Calculated properties

Task: estimate the DFT-HSE06 result for tetragonal Fe-Ni compound Fe3Ni2 in P4/mmm, no. 123.
Answer: calculated band-gap energy 0.00 eV